| formula | case | theory | remark | areal density of contacts from the film's Hf to the electrode's Pt [per nm²] | shortest length of contacts from the film's Hf to the electrode's Pt [Å] | mean length of contacts from the film's Hf to the electrode's Pt [Å] |
|---|---|---|---|---|---|---|
| short-circuited Pt/PbTiO3/Pt heterostructure (tetragonal P4mm film, all layers (001)-oriented) | 17 cation planes thick, ending in TiO2, fcc Pt strained to fit the film, abrupt single-domain model, with Hf in place of all the outermost cations at its top interface, polarized toward the top interface, at the interface that the polarization points toward | r2SCAN+rVV10 | not checked against measurements | 26.6 | 3.03 | 3.03 |